{"formula": "Tl2PdCl3Br", "sg": "Amm2", "xc": "TASK", "electron effective mass m* [m_e]": 1.29}
{"formula": "CaRhCu4", "sg": "F-43m, #216", "xc": "r2SCAN", "electron-phonon coupling constant λ": 0.227, "electronic mean free path at T = 300 K [nm]": 7.593}